Calculated properties

Crystal, System, Functional, Remark, Result
gas-phase dissociation GeCl4(NMe3)⁺ (in loosely held pieces) → GeCl3(NMe3) + Cl⁺, -, ωB97M-V//ωB97X-D3(BJ), not checked against measurements, ΔE_diss(0 K) 8.59 eV
the gas-phase dissociative ionization e⁻ + NbF2Cl → NbF2⁺ + Cl + 2 e⁻, -, PBE0-D3(BJ)//ωB97X-D3(BJ), not checked against measurements, thermochemical onset at 0 K 12.48 eV
gaseous W(OMe)2, name: dimethoxotungsten, B2GP-PLYP-D3(BJ)//ωB97X-D3(BJ), not checked against measurements; the ion is at best metastable, anion vertical detachment energy 0.81 eV
the gas-phase dissociative ionization e⁻ + Pd(allyl)F → Pd(allyl)⁺ + F + 2 e⁻, -, ωB97M-V//ωB97X-D3(BJ), not checked against measurements, thermochemical onset at 0 K 10.65 eV
adsorbate-free Mo (110) facet, "C atom (bonded to H and 2 C, and to 3 Mo of the surface) of intact adsorbed CoCp2, θ = 0.89 nm⁻²", r2SCAN ΔSCF on r2SCAN+rVV10 geometries, "its lab check passed, but had no case like this; partly dissociated, with a bond stretched by over 18%", C 1s core-electron binding energy (CEBE) from E_F on a scale anchored to one measured line 284.37 eV
interstitial O near the interface of amorphous Al2O3 on amorphous InGaZn4O7, "5.4 Å into the amorphous Al2O3 from interface 2, bonded to 1 O at charge +2, bonded to 4 Al at charge -2", DFT-r2SCAN, one site in one model; the glass itself may hold the carrier; the defect moves or rebonds away from this site; not converged with the cell's size; its depth differs with its charge; the same calculation in HSE06 missed its lab check, (0/-2) charge transition level above the VBM of amorphous InGaZn4O7 0.95 eV
CH3CH2CH2CH2/Co(0001), -, rev-vdW-DF2, -, Bader charge on the adsorbate (net) -0.32 e; ΔΦ_ads at an area of 0.85 nm² per adsorbate -0.95 eV; harmonic ν_max of the adsorbate 3012 cm⁻¹
amorphous In-Ga-Zn oxide (In:Ga:Zn = 5:1:6), "O atom (neighbours Ga at 1.85 Å (which has 4 O), Zn at 2.03 Å (4 O), In at 2.13 Å (5 O); 3.26 Å from the defect) at an O vacancy (charge +2; the missing O was bonded to 3 In; nearest metals In at 2.3 Å, In at 2.5 Å, In at 3.0 Å, In at 3.2 Å and In at 3.3 Å), 1 eV broadening, energy scale calibrated to ZnO's measured peak", r2SCAN with half a core hole, such values missed their lab check; a learned potential made the glass; includes a lasting rearrangement of the glass, "O K-edge onset energy (σ = 0.25 Mb) 531.60 eV; E_centroid (O K-edge XAS, 528–548 eV) 538.38 eV; energy of the 1st of 3 peaks in the oxygen K-edge X-ray absorption spectrum 535.0 eV; E_peak (O K-edge XAS, 2nd of 3 peaks) 537.4 eV; photon energy at the 3rd of 3 O K-edge absorption maxima 543.6 eV"
Cl/Si(110), "reaction AsH3(g) + Cl* → AsH2* + HCl(g) (exchange with a surface group; the two bonds swap partners) at a surface Si atom, simulation cell of area 1.25 nm²", HSE06-D3(BJ)//r2SCAN+rVV10 with a CCSD(T) cluster correction, not checked against measurements; includes a rearrangement after desorption; includes the strain of a crowded layer, "overall barrier for reaction and desorption, taken as the largest uphill energy difference from any earlier to any later state 3.31 eV"
gaseous dimanganese decacarbonyl (Mn2(CO)10), "Mn atom (bonded to 5 C and Mn; one of 2 alike), isolated-molecule calculation", r2SCAN on r2SCAN+rVV10 geometries, -, "Mn Bader charge (ground state) 0.91 e; Q_Bader of Mn (final state, incl. core-hole charge) 0.72 e"
melt-quenched amorphous InGaZnO4 (quench rate 270 K/ps), "In atom (bonded to 5 O; 2.64 Å from the defect) at an O vacancy holding one H (charge +1; as H on metal; the missing O was bonded to 2 In and 2 Zn; nearest metals Zn at 1.8 Å, Zn at 1.8 Å, In at 2.6 Å, In at 2.7 Å and Ga at 2.8 Å)", LAK on r2SCAN geometries, "such values missed their lab check, which had only other elements; a learned potential made the glass", ¹¹⁵In quadrupolar coupling constant C_Q 293 MHz
subsurface interstitial H under the Al-terminated θ-CuAl2(001) surface, "the most weakly bound atom of an adsorbed layer of 9.6 H atoms/nm² (7 per cell), with the others left on the surface, most stable site 2.15 to 5 Å deep", RPBE on rescaled rev-vdW-DF2 geometries, the same calculation in rev-vdW-DF2 missed its lab check on pure metals, relative energy vs. surface H 0.46 eV